Al3 As2 In2 Sb3 (R3m), -1.5% biaxial strain in the (0001) plane by r2SCAN meta-GGA (remark: without LO-TO splitting) -> top zone-centre optical mode 364 cm^-1
Ba1 Ca1 Li2 Sb2 (P-3m1) by vdW-DF3-opt2 (remark: without LO-TO splitting) -> top zone-centre optical mode 363 cm^-1
ZrTi3N2 (Imma), at 4 GPa by PET-OMat-S (machine-learned potential) (remark: without LO-TO splitting) -> top zone-centre optical mode 621 cm^-1
MgPbF6 (Fm-3m) by r2SCAN meta-GGA (remark: without LO-TO splitting) -> top zone-centre optical mode 614 cm^-1